Computed values

Within r²SCAN+rVV10, the band of the antisymmetric Si-C stretch of CH3 bonded to Si (mixed with the Al-O stretch of OH bonded to two Al; 2 modes per cell) at the reacting site before the step O-SiMe3* + Al2Me6 → O-Al2Me5* + SiMe4 (earlier: SiMe3(NMe2) binds at O-H and loses NMe2 as HNMe2) on surface-hydroxylated α-Al2O3(0001) with bridge-bonded OH at an areal density of 15.3 nm⁻² (cell area 1.4 nm²) (remark: such values missed their lab check in r2SCAN+rVV10) is found to have a harmonic vibrational frequency of the band's lowest mode of 661 cm⁻¹ and a max. harmonic freq. in the band of 667 cm⁻¹.
Within r²SCAN+rVV10, the band of the rock of CH3 bonded to N (the 3rd highest in wavenumber of 4 such; 5 modes per cell) at the reacting site after the step O-SiMe3* + SiH(NMe2)3 → O-SiH(NMe2)2* + SiMe3(NMe2) (earlier: SiMe3(NMe2) binds at O-H and loses NMe2 as HNMe2) on (101)-oriented alpha-cristobalite SiO2 with 4.9 Q3 Si-OH surface sites per nm² (cell area 1.6 nm²) (remark: such values missed their lab check in r2SCAN+rVV10; the product may have lower forms) is found to have a harmonic vibrational frequency of the band's lowest mode of 1089 cm⁻¹, a max. harmonic freq. in the band of 1183 cm⁻¹, a harmonic IR band position for out-of-plane polarization of 1132 cm⁻¹ and a band position (harmonic, electric vector parallel to the surface) of 1139 cm⁻¹.
The band of the O-C stretch of CH2 bonded to C and O (mixed with the C-C stretch of CH3 bonded to C; 2 modes per cell) at the reacting site after the step O-H* + Si(OEt)4 → O-Si(OEt)3* + EtOH on OH-terminated amorphous InGaZnO4 (6.9 OH nm⁻²) (cell area 1.2 nm²) was studied in r²SCAN+rVV10 (remark: such values missed their lab check in r2SCAN+rVV10; one small patch, and a learned potential made the glass; the product may have lower forms), where its harmonic vibrational frequency of the band's lowest mode equals 1061 cm⁻¹ and its max. harmonic freq. in the band equals 1071 cm⁻¹.
Within r²SCAN+rVV10, the band of the torsion of OH bonded to Si (2 modes per cell) at the reacting site after the step O-H* + HfCl4 → O-HfCl3* + HCl on OH/Si(111) at 1 ML coverage (one OH atop each surface Si) (cell area 1.2 nm²) (remark: an idealized termination; the product may have lower forms) is found to have a harmonic vibrational frequency of the band's lowest mode of 489 cm⁻¹ and a max. harmonic freq. in the band of 522 cm⁻¹.
The band of the antisymmetric C-H stretch of CH3 bonded to N (the 2nd highest in wavenumber of 3 such; 2 modes per cell) at the reacting site after the step SiMe2(NMe2)2 → SiMe2(NMe2)* + NMe2* on m-HfO2(-111) surface without adsorbates (cell area 1.3 nm²) was studied in r²SCAN+rVV10 (remark: such values missed their lab check in r2SCAN+rVV10; the product may have lower forms), where its harmonic vibrational frequency of the band's lowest mode equals 3034 cm⁻¹, its max. harmonic freq. in the band equals 3056 cm⁻¹, its harmonic IR band position for out-of-plane polarization equals 3040 cm⁻¹ and its band position (harmonic, electric vector parallel to the surface) equals 3054 cm⁻¹.